{"compound": "BaPd2Al2", "space_group": "I4/mmm", "method": "r²SCAN", "formation energy [eV per atom]": -0.69}
{"compound": "tellurium", "space_group": "Pm-3m", "experimental value": "Te (amorphous): formation enthalpy = 2.7 kcal/mol (298 K, amorphous precipitate)", "method": "r2SCAN+rVV10", "formation energy [eV per atom]": 0.07}
{"compound": "LaY3", "space_group": "P63/mmc", "method": "r²SCAN", "formation energy [eV per atom]": 0.03}
{"compound": "NaSmCl4", "space_group": "P-1", "method": "r2SCAN+rVV10", "formation energy [eV per atom]": -2.52}
{"compound": "YAGG (Y3Ga3Al2O12)", "method": "r²SCAN", "formation energy [eV per atom]": -3.13}
{"compound": "MgAlVS4", "space_group": "Imma", "method": "r²SCAN", "formation energy [eV per atom]": -1.34}
{"compound": "Zr4Co", "space_group": "I4/m", "method": "r²SCAN", "formation energy [eV per atom]": -0.08}
{"compound": "CoRu4Ir", "space_group": "Amm2", "method": "r²SCAN", "formation energy [eV per atom]": 0.05}
{"compound": "RaCuFeCmO5", "space_group": "P4mm", "method": "r2SCAN+U", "formation energy [eV per atom]": -2.34}
{"compound": "Mg4RhPd3", "space_group": "R-3m", "method": "r²SCAN", "formation energy [eV per atom]": -0.69}
{"compound": "FeIr4ZnGa2", "space_group": "P4/mmm", "method": "r²SCAN", "formation energy [eV per atom]": -0.39}
{"compound": "CrFe3P4", "space_group": "Pm", "method": "r²SCAN", "formation energy [eV per atom]": -0.44}
{"compound": "CuCrTiS4", "space_group": "Cm", "method": "r²SCAN", "formation energy [eV per atom]": -1.07}
{"compound": "Pt5As", "space_group": "C2/m", "method": "r²SCAN", "formation energy [eV per atom]": -0.08}
{"compound": "SrZn2", "space_group": "P6/mmm", "method": "r²SCAN", "formation energy [eV per atom]": -0.24}
{"compound": "Nb4VRu", "space_group": "P4/mmm", "method": "r²SCAN", "formation energy [eV per atom]": -0.13}
{"compound": "Cs2SrThO4", "space_group": "P2/m", "method": "r²SCAN", "formation energy [eV per atom]": -2.77}
{"compound": "Hf4Ru3Pd", "space_group": "Pmmm", "method": "r²SCAN", "formation energy [eV per atom]": -0.76}
{"compound": "C12H17Cl3N2Pd", "space_group": "P-1", "method": "r2SCAN+rVV10", "formation energy [eV per atom]": -0.16}
{"compound": "Bi2RhS4Cl", "space_group": "C2/m", "method": "r2SCAN+rVV10", "formation energy [eV per atom]": -0.62}
{"compound": "SrLa2MgIr", "space_group": "P4/mmm", "method": "r²SCAN", "formation energy [eV per atom]": -0.35}
{"compound": "CsSmMgTe3", "space_group": "Cmcm", "method": "r2SCAN+rVV10", "formation energy [eV per atom]": -1.48}
{"compound": "CdThBr6", "space_group": "R-3", "method": "r2SCAN+rVV10", "formation energy [eV per atom]": -1.56}
{"compound": "C6H24I2N4O2", "space_group": "P21/c", "method": "r2SCAN+rVV10", "formation energy [eV per atom]": -0.38}
{"compound": "Nd3Ti4O12", "space_group": "Pnma", "method": "r2SCAN+U", "formation energy [eV per atom]": -3.56}
{"compound": "Ba3In2OsO9", "space_group": "Immm", "method": "r²SCAN", "formation energy [eV per atom]": -2.23}
{"compound": "RbCuRuCl6", "space_group": "C2", "method": "r2SCAN+rVV10", "formation energy [eV per atom]": -1.14}
{"compound": "Ba3GeAs4", "space_group": "Pnma", "method": "r2SCAN+rVV10", "formation energy [eV per atom]": -1.06}
{"compound": "Ag2ScInSe4", "space_group": "I-4", "method": "r2SCAN+rVV10", "formation energy [eV per atom]": -0.79}
{"compound": "Cu4AuZn", "space_group": "P21/m", "method": "r²SCAN", "formation energy [eV per atom]": -0.07}
{"compound": "Zr4ZnC2", "space_group": "Cmcm", "method": "r²SCAN", "formation energy [eV per atom]": -0.69}
{"compound": "PdZn8", "space_group": "I4/mmm", "method": "r²SCAN", "formation energy [eV per atom]": -0.14}